Simulation summary

Compound & Space group & System & Theory & Valence band maximum below the vacuum level [eV] \\
\hline
LaYO$_{3}$ (lanthanum yttrium oxide) & No. 73 & (0 1 1) slab, terminated by O over Y, from the bulk band edges & HSE06 & 5.43 \\